Simulation summary

Task: estimate the ωB97M-V without VV10//ωB97X-D3(BJ) result for gaseous MoS2 (name: molybdenum disulfide).
Answer: permanent electric dipole moment 3.92 D

Q: What does r²SCAN+rVV10 give for the reaction H2S(g) → S(surface) + H2(g) on S-covered Mo(100) at a coverage of 15.2 S atoms/nm², starting from the clean surface (cell area 0.79 nm²) (remark: this method missed its lab check; a rebuilt layer, which a real surface needn't reach; r2SCAN+rVV10's magnetism here may be an artefact)?
A: The integral reaction energy at this coverage, averaged from zero coverage is -2.18 eV.

Q: What does LAK on r²SCAN geometries give for a Zn atom (bonded to 4 O; 3.07 Å from the defect) at an O vacancy holding one H (charge -1; as H on metal; the missing O was bonded to 2 In and 2 Zn; nearest metals Zn at 1.6 Å, Zn at 2.2 Å, In at 2.3 Å, In at 2.6 Å and Zn at 3.1 Å) in amorphous-phase InGaZnO4 (remark: such values missed their lab check; a learned potential made the glass; it may ionize in a larger cell; metals trap two of the electrons, and in HSE06 such forms are almost never as stable as charge +1; includes a lasting rearrangement of the glass)?
A: The ⁶⁷Zn quadrupole coupling constant (C_Q) is 25.1 MHz.

Task: estimate the PBE0-D3(BJ)//ωB97X-D3(BJ) result for gaseous Ni(CO)(CNMe) (name: carbonyl(methyl isocyanide)nickel) (remark: not checked against measurements).
Answer: adiabatic electron affinity EA_ad 0.47 eV and vertical electron detachment energy of the anion 1.05 eV

Q: What does r²SCAN give for the V_O–B_Si complex in Si2N2O (No. 36) (net charge -1 e) (remark: the vacancy's electrons may be shared out unevenly)?
A: The Bader charge on a single Si atom at 4.8 Å from the defect centre is 3.12 e.

Task: estimate the scalar-relativistic ωB97M-V result for an isolated neutral W–Bi atom pair (lowest state found, referenced to the free atoms) (remark: not checked against measurements; lacks spin-orbit coupling, which matters here).
Answer: interaction energy ΔE_int at 2 Å 2.950 eV, interaction energy ΔE_int at 2.2 Å -0.606 eV and interaction energy ΔE_int at 2.4 Å -1.870 eV

Q: What does r²SCAN + SOC + Boltzmann transport with a constant mean free path give for RuTiSi (No. 46) (crystal structure from r2SCAN, cell edges c, a, b in order of increasing length) (remark: the same calculation in r2SCAN missed its lab check; so anisotropic that a polycrystal's value can lie far from the mean)?
A: The n_H(295 K) from the magnitude of the mean Hall coefficient is 3.11 ×10²² cm⁻³ and the Hall mobility per nanometre of carrier mean free path (T = 295 K) is 0.576 cm² V⁻¹ s⁻¹.

Q: What does transition-state theory on rev-vdW-DF2//r²SCAN+rVV10 (no better than guessing on published processes) give for the initial uptake of pentakis(dimethylamido)tantalum after the inhibitor acetylacetone (enol) (100 Pa; a layer with a one-molecule gap in each cell wherever it stays) on clean Ru(0001) compared with amorphous SiO2 with an OH density of 4.1 nm⁻² (P_prec = 10 Pa) (remark: this method missed its lab check on sticking probabilities; first steps on ideal surfaces, not a film's selectivity; one patch of a glass that a learned potential made; the slab has a lower form; this approach missed its lab check on selectivity)?
A: The log10 of the uptake rate ratio of Ru(0001) to SiO2 at 150 °C is -5.6, the log10 of the uptake rate ratio of Ru(0001) to SiO2 at 250 °C is -6.6 and the log10 of the uptake rate ratio of Ru(0001) to SiO2 at 350 °C is -7.2.